Crystal	Symmetry	Case	Method	Result
Ir	Fm-3m, No. 225	Cl adatom on the (111) surface, vicinal (332) face without reconstruction, 12.5 Å terraces separated by close-packed B ledges (triangular microfacets), one Cl per 8.1 Å of ledge, occupying an hcp hollow at the centre of the terrace and bonding to 3 terrace Ir	DFT (PBEsol)	Δz above the unrelaxed top layer of the terrace 1.86 Å; closest Cl-Ir contact 2.46 Å
Ru	P6_3/mmc, No. 194	cobalt as a solute on the (0001) face, Co adatom in a threefold fcc terrace site, one per 8.1 Å of step, with the type-B close-packed step (triangular microfacet) of the unreconstructed (01-19) vicinal face, alternating A and B steps at a mean spacing of 10.5 Å	DFT (PBEsol)	Δz above the unrelaxed top layer of the terrace 1.66 Å; closest Co-Ru contact 2.34 Å